At the LDA level, F1 N2 Rb2 in C2/m shows a mean density of states in a window of roughly ±0.4 eV centred on E_F of 0.366 states/eV per atom.

According to CAM-B3LYP, SrCaMgS3 in C2/c (on the lattice of SrCaMgSe3) has a calculated minimum vertical band gap of 6.207 eV.